When MoCl5 adsorbed on Mo(110) already carrying 3.6 C2H5 adsorbates per square nanometre (surface cell area 1.12 nm²) is calculated with r2SCAN+rVV10//rev-vdW-DF2 (remark: the same calculation in rev-vdW-DF2 missed its lab check on clean surfaces; the layer rearranges into a higher form than its reference, and a lower one may exist; it may split as it lands), the binding energy to the surface (negative if bound) is -6.20 eV.

We ran HSE06-D3//r2SCAN+rVV10 on H2Se at the mono-H-terminated Si(111) surface, one H per topmost Si (non-dissociative adsorption, θ = 0.87 nm⁻²) (remark: not checked against measurements) and found that its ΔE_ads (negative means binding) is -0.20 eV.